Calculated properties

When SrHOCl (space group C2/m, #12) is calculated with SevenNet-l3i5 (machine-learned potential), the bulk modulus B0 is 28 GPa. When Pt2Au3 (space group I4/mmm, #139) is calculated with MACE-MPA-0 (machine-learned potential), the bulk modulus B0 is 167 GPa. We ran MACE-MPA-0 (machine-learned potential) on YLuPt2In4 (space group Amm2) and found that its lowest ω_opt(Γ) (< 0 if imaginary) is 60.38 1/cm. In the lab, La3S4 (I-43d) shows a = 8.748 Å (Th3P4 type) and a density of 5.44 g/cm³ (x-ray). We ran DFT-PBEsol on Th3P4-type La3S4 and found that its lattice parameter a is 8.611 angstrom, its density is 5.670 g cm⁻³ and its mean NN distance is 2.919 angstrom. When MnCo2Pd8 (space group C2/m, #12) is calculated with MACE-MPA-0 (machine-learned potential) (remark: without LO-TO splitting), the top zone-centre optical mode is 203 1/cm. We ran RS-DDH on Ta2SnO6 (space group C2/c) (at 20 GPa) and found that its calculated minimum direct band gap is 2.399 eV. When HgGe2O5 (space group P-1) is calculated with DFT-PBEsol, the calculated bandgap energy is 0.98 eV. When V7Ge (space group Pm-3, #200) is calculated with DFT-HSE06, the calculated bandgap energy is 0.00 eV. We ran HSE06+D3 on C7H5NO5 (space group P-1, #2) (-1.5% isotropic strain within the (001) plane) and found that its calculated bandgap energy is 3.55 eV. When PbSb2O6 (space group P-31m) (+1.5% uniaxial strain along [1-100], other dimensions held) is calculated with DFT-PBEsol, the effective mass of electrons is 0.40 m0. We ran DFT-r2SCAN on MoWCoNi2Si4 (space group C2, #5) (ordering with C2 symmetry, 0% of pairs unlike) and found that its density of states within about 0.4 eV of the Fermi energy is 0.463 states/eV per atom and its energy relative to the Cm ordering is -0.732 meV/atom. As measured, InP (phase not stated) has a band gap of 1.35 eV (direct, unstrained). When rock-salt InP is calculated with mTASK, the calculated bandgap energy is 0.00 eV. When CsKVF2Br4 (space group I-4m2, #119) is calculated with DFT-PBEsol, the net spin moment is 0.11 μB per atom. When La2Ti2SiO9 (space group C2/m, #12) is calculated with DFT-PBEsol (remark: doubtful), the effective mass of electrons is 2.18 m0. When PoSe2 (space group C2/m, #12) is calculated with HSE06+D3(BJ), the E_f is -0.06 eV atom⁻¹. Experiment gives SnSe (Cmcm) a formation enthalpy of -94.5 kJ/mol (β, 298 K). When β-SnSe is calculated with DFT (LDA) (remark: doubtful: it includes the strain energy of another functional's geometry), the E_f is -0.41 eV atom⁻¹. We ran BEEF-vdW on Ti3Cu5 (space group Cmmm) (remark: doubtful: it includes the strain energy of another functional's geometry) and found that its E_f is 0.03 eV atom⁻¹. When C14H12Cl6Si2 (space group P-1, #2) is calculated with DD-PBE0, the calculated bandgap energy is 6.79 eV. We ran DFT-r2SCAN on TiVCr (space group Imma, #74) and found that its Debye temperature ΘD from the average sound velocity is 430.0 K. We ran DFT-HSE06 on YSc2Pd3 (space group P4/mmm, #123) and found that its calculated bandgap energy is 0.00 eV. When Ca3MgZn2N2As2 (space group Pm, #6) is calculated with DFT-PBEsol, the cell volume per atom is 18.0 Å3/atom. We ran MACE-MPA-0 (machine-learned potential) on AlSiTaO6 (space group P42nm, #102) and found that its cell volume per atom is 9.7 Å3/atom. When Ba2AgIn4Al3 (space group P-4m2) is calculated with HSEsol, the lowest ω_opt(Γ) (< 0 if imaginary) is 26.73 1/cm. We ran DFT-r2SCAN on Rh5Pt (space group P-62m, #189) and found that its C33 is 413.5 GPa, its C44 is 67.54 GPa, its Poisson's ratio (Hill) is 0.343, its longitudinal wave velocity of the polycrystalline aggregate is 5.404 km s⁻¹, its transverse wave speed cT in a polycrystalline solid is 2.643 km s⁻¹ and its Debye temperature ΘD from the average sound velocity is 366.5 K. We ran DFT (LDA) on PuPb (space group Cmmm, #65) and found that its E_f is -0.25 eV atom⁻¹. We ran DFT-r2SCAN on RaPbCl6 (space group R-3, #148) (remark: doubtful) and found that its effective mass of electrons is 1.19 m0. We ran rev-vdW-DF2 on Hf3Br2Cl4 (space group P3m1, #156) (-2.25% (0001) biaxial strain, out-of-plane dimension fixed) and found that its calculated bandgap energy is 0.33 eV. When Nb8Ta3AlMo4 (space group Pm-3m, #221) is calculated with DFT-r2SCAN, the calculated bandgap energy is 0.00 eV. We ran AM05 on La5SeP4 (space group R-3m, #166) and found that its density of states within about 0.2 eV of the Fermi energy is 0.255 states/eV per atom. In experiments on unstrained TaSe2 (4Ha, P-6m2), a = 3.436 Å and the density is 8.665 g/cm³. We ran r²SCAN+D3(BJ) on 4H(a)-TaSe2 (+1.5% isotropic strain within the (0001) plane) and found that its lattice parameter a is 3.503 angstrom, its unit-cell edge length c is 25.56 angstrom, its density is 8.286 g cm⁻³, its mean NN distance is 2.606 angstrom, its minimum first-shell distance around Se is 2.604 angstrom and its maximum first-shell Se–neighbour separation r_max is 2.608 angstrom. When ordered Cd0.2Hg0.6Mg0.2Te (space group R3m, #160) is calculated with DFT-r2SCAN, the cell volume per atom is 35.1 Å3/atom. We ran r²SCAN+rVV10 on HfGeSi2O8 (space group P3, #143) (remark: doubtful: it includes the strain energy of another functional's geometry) and found that its E_f is -2.83 eV atom⁻¹.